Calculated properties

Compound	System	Theory	Remark	Initial-state O 1s binding-energy shift (relative to its element's mean in the defect-free film) [eV]	Initial-state O 1s binding-energy shift (relative to the same atom without the defect) [eV]
amorphous InGaZnO4 (cooled at 3 K/ps)	O atom (bonded to 1 In and 2 Ga; 2.63 Å from the defect) at interstitial H (charge -1; as H on metal; nearest metals Zn at 1.6 Å, Zn at 1.7 Å, Ga at 2.7 Å, In at 2.9 Å and In at 3.3 Å)	r2SCAN meta-GGA	not checked against measurements; a learned potential made the glass; usually not the lowest form at this charge; without the cell's charged background, about 0.2 eV higher per unit of positive charge; with the core hole its sign may differ	-0.34	-0.11